Calculated properties

Task: estimate the DFT-PBEsol result for randomly located nitrogen interstitial defects (N_i) in cobalt monosilicide in P2_13, #198 (12.0 for every 100 atomic sites of the perfect crystal) (remark: not fully relaxed).
Answer: shortest distance from N to the nearest N 2.48 Å, shortest distance from N to the nearest Co 1.79 Å, shortest distance from N to the nearest Si 1.70 Å, shortest distance from Co to the nearest Co 2.41 Å, shortest distance from Co to the nearest Si 2.11 Å and shortest distance from Si to the nearest Si 2.45 Å

Q: What does ωB97X-D3(BJ) give for gaseous HfHCl3⁻ (doublet, anion of: trichlorohydridohafnium)?
A: The Hirshfeld charge on the Hf atom is 0.27 e, the Hirshfeld charge on the H atom is -0.24 e, the Hirshfeld charge on each Cl atom is -0.34 e, the Hirshfeld spin population on the Hf atom is 0.87, the Hirshfeld spin population on the H atom is 0.02 and the Hirshfeld spin population on each Cl atom is 0.04.

Q: What does ωB97M-V//ωB97X-D3(BJ) give for the gas-phase dissociation TiCl4(NMe3) → TiCl3(NMe3) + Cl (remark: not checked against measurements)?
A: The bond dissociation energy at 0 K is 2.77 eV.

Q: What does PBE0-D3(BJ)//ωB97X-D3(BJ) give for the gas-phase dissociation Nb(SH)3 → Nb(SH)2 + SH (remark: not checked against measurements; the neutral has a lower form)?
A: The bond dissociation energy at 0 K is 3.54 eV.

Q: What does ωB97X-D3(BJ) give for gaseous MgH(NMe2)⁺ (doublet, cation of: (dimethylamido)hydridomagnesium)?
A: The Hirshfeld charge on the Mg atom is 0.78 e, the Hirshfeld charge on the lone H on the central Mg is -0.18 e, the Hirshfeld charge on the dimethylamido ligand is 0.40 e, the Hirshfeld spin population on the Mg atom is 0.03, the Hirshfeld spin population on the lone H on the central Mg is 0.00 and the Hirshfeld spin population on the dimethylamido ligand is 0.97.

Task: estimate the transition-state theory on r²SCAN+rVV10 result for the reaction HfCp(NMe2)3 → Hf(C5H5)(NMe2)2* + NMe2* (HfCp(NMe2)3 = (cyclopentadienyl)tris(dimethylamido)hafnium) at a full inhibitor layer of butylphosphonic acid (bound by BuPO3H2 → PC4H10O3* + ½ H2; 5.7 per nm²) on bare (0001) face of ruthenium (1.57 nm² supercell, gas pressure 10 Pa) (remark: not checked against measurements; a surface atom is drawn up, over an unknown barrier; from a constrained structure, not a true saddle; the final products' energy is unknown; the reference layer relaxed to a lower form; the top may be a constrained point on the way into the layer; with estimated vibrations).
Answer: log10 of the net rate per site in s⁻¹, ignoring competing reactions (150 °C) -76.5, log10 of the net rate per site in s⁻¹, ignoring competing reactions (250 °C) -63.2 and log10 of the net rate per site in s⁻¹, ignoring competing reactions (350 °C) -54.2

Q: What does rev-vdW-DF2 give for the reaction Ti(N(CH3)2)* → Ti(CH3NCH2)* + H* on Si-terminated C49-TiSi2(021) (axes a < c < b) (remark: this method missed its lab check; the barrier may be too low, as DFT didn't follow the whole path)?
A: The activation barrier from the adsorbed reactant is 0.99 eV.

Q: What does ωB97M-V/SMD//B3LYP-D4 give for the reaction Si(OH)3-SiH3 + OH⁻ (Si-Si cleavage, aqueous, Si cluster model) (explicit solvation by 3 further H2O, 1 mol dm⁻³ etchant, by an associative mechanism) (remark: this method missed its lab check)?
A: The electronic energy of the reactant complex relative to the separated reactants is -86.6 kJ/mol, the electronic energy of the first transition state relative to the separated reactants (Si-O forms and H transfer) is -46.4 kJ/mol, the electronic energy of the first intermediate relative to the separated reactants (adduct) is -69.5 kJ/mol, the electronic energy of the second transition state relative to the separated reactants (Si-Si breaks) is -51.1 kJ/mol, the electronic energy of the second intermediate relative to the separated reactants (with the bond broken and a new group on the center) is -96.7 kJ/mol and the electronic energy of the third transition state relative to the separated reactants (H transfer) is -81.6 kJ/mol.

Task: estimate the r²SCAN on HSE06 geometries result for a pair made of a N atom occupying an O lattice site and a N atom occupying an O lattice site in monoclinic hafnium oxide (charge +3, spin 1/2, on the O site with 3 Hf at a mean 2.08 Å and the O site with 3 Hf at a mean 2.08 Å, about C1 symmetry, nucleus: O with 4 Hf at 2.09 to 2.35 Å, 2.71 Å from the atom with the most spin).
Answer: quadrupole coupling eQVzz/h of ¹⁷O 0.73 MHz and net spin on the atom (in its Voronoi cell) 0.010 electrons

Q: What does binary-encounter-Bethe (BEB) theory on Hartree-Fock orbitals with an ωB97M-V threshold give for gaseous WO(OH) (name: hydroxooxotungsten) (remark: not checked against measurements; Hartree-Fock's electronic state may differ from DFT's)?
A: The total electron-impact ionization cross section at 70 eV is 7.65 Å², the total electron-impact ionization cross section at 100 eV is 7.67 Å², the total electron-impact ionization cross section at 200 eV is 6.42 Å², the total electron-impact ionization cross section at 500 eV is 3.95 Å² and the total electron-impact ionization cross section at 1000 eV is 2.44 Å².

Q: What does ωB97M-V without VV10//ωB97X-D3(BJ) give for gaseous GaOI (name: iodooxogallium)?
A: The dipole moment is 4.73 D.

Q: What does DFT-PBEsol give for a single Ir adatom on Ir(111) with 1/4 ML of adsorbed N (remark: the same calculation in r2SCAN+rVV10 missed its lab check on metal adatoms; the added element's arrangement is assumed)?
A: The adsorption energy from the free atom (negative if bound) is -6.749 eV.

Q: What does RPBE on r²SCAN+rVV10 geometries give for Al (single atom) / free-standing pristine 1L 1T-TiS2 (remark: the same calculation in r2SCAN+rVV10 missed its lab check)?
A: The binding energy (at its deepest site, against the free atom, positive if bound) is 2.95 eV and the energy relative to the free atom (at the transition state for passing through) is -1.05 eV.

Q: What does RPBE//PBE0-D3(BJ) give for the gas-phase reaction Mo((CH3)3CN)2(N(CH3)2)2 → MoH((CH3)3CN)2(N(CH3)2) + CH3NCH2 (remark: not checked against measurements)?
A: The reaction enthalpy at 298 K is 106.2 kJ/mol.

Task: estimate the CCSD(T)//ωB97X-D3(BJ) result for the gas-phase dissociation P(OMe)2 → P(OMe) + OCH3 (remark: not checked against measurements).
Answer: bond dissociation energy at 0 K 3.60 eV

Q: What does DFT-r2SCAN give for diamond (Fd-3m) with N on 1.56% of the C sites (2.8×10²¹ cm⁻³) (periodic array of neutral dopants, at the undoped r2SCAN lattice, site symmetry 3m) (remark: not checked against measurements)?
A: The mean nearest-neighbor distance of N is 1.610 Å, the shortest nearest-neighbor distance of N is 1.472 Å, the longest nearest-neighbor distance of N is 2.024 Å, the displacement of N from the lattice site is 0.23 Å, the magnetic moment per dopant is 1 μB and the mean nearest-neighbor distance of the replaced atom in the undoped host is 1.541 Å.

Task: estimate the LAK result for Ba2Bi in I4/mmm, #139 (cell and coordinates from the r²SCAN meta-GGA) (remark: without dispersion, so weakly bound layers or chains may lie too far apart).
Answer: ballistic conductance per area (across the (001) plane) 0.0292 ×10¹⁵ S/m², ballistic conductance per area (across the (100) plane) 0.169 ×10¹⁵ S/m², ballistic conductance per area (across the (110) plane) 0.153 ×10¹⁵ S/m², ballistic conductance per area (across the (101) plane) 0.163 ×10¹⁵ S/m² and ballistic conductance per area (across the (111) plane) 0.151 ×10¹⁵ S/m²

Q: What does B3LYP-D4/C-PCM give for the transition state in the aqueous oxidation of the Si-H bond of Si(GeH3)2(SiH3)-H (a cluster model of SiGe) by peracetic acid (3 further explicit waters, etchant at 1 mol/L, one-step oxidation; at this point: Si-O forms, H-O forms, Si-H breaks, O-O breaks and H transfer)?
A: The Si-H distance (bond to the leaving group) is 1.593 Å, the magnitude of the imaginary frequency is 793 cm-1, the Si-O distance (forming bond) is 2.902 Å and the angle between the forming bond and the bond to the leaving group is 10 degrees.

Q: What does DFT-r2SCAN give for a pair made of an In atom occupying a Ga lattice site and the H interstitial in alpha-gallium nitride (charge +1, Cs symmetry, local vibrational mode: the highest of 6, mainly a stretch of N-H)?
A: The share of the mode's kinetic energy (on the defect's H) is 0.93, the share of the mode's kinetic energy (on an N 1.03 Å from the defect's H) is 0.07 and the angle of the motion from the c axis (for the defect's H) is 72 degrees.

Task: estimate the ωB97M-V//ωB97X-D3(BJ) result for gaseous IrO(OH)2 (name: dihydroxooxoiridium) (remark: not checked against measurements; a ground state's spin is unsure).
Answer: adiabatic electron affinity 1.85 eV and anion vertical detachment energy 2.94 eV

Task: estimate the ωB97M-V without VV10//ωB97X-D3(BJ) result for gaseous LaCl2(SH) (name: dichloro(sulfanyl)lanthanum).
Answer: dipole moment 0.89 D

Task: estimate the scalar-relativistic r²SCAN result for the isolated neutral Xe–Lu diatomic system (most stable electronic state found within the spin-unrestricted approach).
Answer: expectation value of S² (2.6 Å apart) 0.94, expectation value of S² (2.8 Å apart) 0.92, expectation value of S² (3 Å apart) 0.91, expectation value of S² (3.25 Å apart) 0.90, expectation value of S² (3.5 Å apart) 0.90 and expectation value of S² (3.75 Å apart) 0.89

Task: estimate the r²SCAN+rVV10 result for a top Si atom (originally bonded to 3 N and 1 F) carrying 1 HCOO (the surface has 1 F fewer) on β-Si3N4(0001) with F and NH coverages of 6.0 and 6.0 nm⁻², respectively (A = 1.50 nm² per surface cell).
Answer: Bader charge of the Si atom 3.25 e, total Bader charge of the ligands -0.86 e, outward displacement of the Si atom 0.01 Å, length of the Si atom's shortest bond to the surface 1.70 Å and number of the Si atom's remaining bonds to the surface 3

Task: estimate the r²SCAN-D4//ωB97X-D3(BJ) result for the metathesis reaction Al(CH3)2Cl(g) + SiH3N(CH3)2(g) → Al(N(CH3)2)(CH3)Cl(g) + SiH3CH3(g) (remark: not checked against measurements).
Answer: reaction enthalpy at 298 K -46.2 kJ/mol